According to r²SCAN, Hf2V3Co in No. 166 (-2% uniaxial strain along [11-20]) has a density of states within about 0.2 eV of the Fermi energy of 0.656 states/eV per atom, a strain energy E_s of 3.163 meV per atom and a σ_uniaxial (tensile > 0) of -3.076 GPa.
According to LDA (VWN), Ni5SbTe2 in No. 139 (at 8 GPa) has a density of states within about 0.2 eV of the Fermi energy of 0.684 states/eV per atom.
According to HSE, AlSi in No. 11 has a density of states within about 0.2 eV of the Fermi energy of 0.300 states/eV per atom and an avg. Fermi velocity v_F of 11.72 10⁵ m/s.
At the LAK level, cubic Laves phase NbCr2 (-1.6% uniaxial strain along [001]) shows a density of states within about 0.2 eV of the Fermi energy of 0.909 states/eV per atom, a strain energy E_s of 1.384 meV per atom and a σ_uniaxial (tensile > 0) of -1.785 GPa.
At the EV93 level, MoSi2C3 in P3m1 shows a density of states within about 0.2 eV of the Fermi energy of 0.231 states/eV per atom, a direction-averaged Drude plasma frequency of 2.425 eV, an unscreened plasma energy in the basal plane of 2.848 eV, an intraband plasma frequency ω_p (E ∥ c) of 1.189 eV, a direction-averaged ρλ of 29.98 10⁻¹⁶ Ω m² and a ρλ figure of merit for basal-plane transport of 21.64 10⁻¹⁶ Ω m².
At the GGA-PBEsol level, CaScNi2Al4 in No. 38 (on the lattice of YScNi2Al4) shows a density of states within about 0.2 eV of the Fermi energy of 0.530 states/eV per atom.
According to HSE06+D3(BJ), WTi2S5Te in P3m1 (on the lattice of WMo2S5Te) has a density of states within about 0.2 eV of the Fermi energy of 0.177 states/eV per atom, a spin polarisation of the electronic states near the Fermi level of 44.53 % and a highest spin magnetic moment among all atomic sites of 0.565 μB.
According to r2SCAN+SOC, Fe3In in Pm-3m has a density of states within about 0.2 eV of the Fermi energy of 0.598 states/eV per atom, a highest spin magnetic moment among all atomic sites of 2.716 μB and a maximum on-site orbital magnetic moment (absolute value) of 0.056 μB.